clean Mo(110), reaction [O]* + Mo(CO)6 → [O]Mo(CO)5* + CO at a full inhibitor layer of acetic acid (bound by AcOH → C2H3O* + O* + ½ H2; 3.9 per nm²), surface cell area 1.54 nm², p = 10 Pa | transition-state theory on r2SCAN+rVV10 (remark: not checked against measurements; from a constrained structure, not a true saddle; the top may be a constrained point on the way into the layer; with estimated vibrations) | common logarithm of the net per-site reaction rate in s⁻¹ at 150 °C, competition from other reactions ignored: -7.7 | common logarithm of the net per-site reaction rate in s⁻¹ at 250 °C, competition from other reactions ignored: -6.9 | common logarithm of the net per-site reaction rate in s⁻¹ at 350 °C, competition from other reactions ignored: -6.4